At the HSE06 level, Cs2GeCl5Br in I4mm (remark: without LO-TO splitting) shows a maximum zone-center phonon frequency (no LO-TO splitting) of 306 cm^-1.

At the SevenNet-0+D3(BJ) (machine-learned potential) level, BiGaO3 in Cm shows a cell volume per atom of 13 Å³/atom.

According to r2SCAN, RbLiTeBr6 in P312 (at the lattice parameters of RbLiTeCl6) has a total (electronic + ionic) dielectric constant of 8.

At the vdW-DF-cx level, Tl2ThSnS4 in P2/m shows a hole eff. mass (directional harmonic avg.) of 0.329 m0.

At the r2SCAN level, K3WO3F3 in R3 (remark: without LO-TO splitting) shows a maximum zone-center phonon frequency (no LO-TO splitting) of 923 cm^-1.

According to HSE06+D3(BJ), TiWSSe3 in P3m1 has a bulk modulus B_0 of 62 GPa.

At the PBEsol level, K2HgSiSe4 in I-42m shows an enthalpy of formation of -0.8 eV per atom.

According to MACE-MPA-0 (machine-learned potential), Na3PS4 in Pmn21 has an enthalpy of formation of -0.9 eV per atom.